Computed values

KGdCuO3 (space group C2/m), (001) surface by r²SCAN+U+rVV10 → γ_surf 0.65 J m-2
Al3 Cr4 In1 Mg4 S16 (space group P2/m), (110) surface by r2SCAN meta-GGA → γ_surf 0.68 J m-2